First-principles data

1. ScAlBr6 [Fm-3m]: PBEsol+SOC electron effective mass 0.49 m_e
2. orthorhombic Sn3Zn6In2Sr4Ge5 [Fmm2], -0.75% (001) biaxial strain: PBEsol volume 22.3 Å³/atom
3. CdScPS [R3m]: B3LYP theoretical smallest direct gap 3.463 eV
4. AuAg2Sn4 [C2/m]: mBEEF (remark: doubtful: it includes the strain energy of another functional's geometry) formation energy -0.08 eV/atom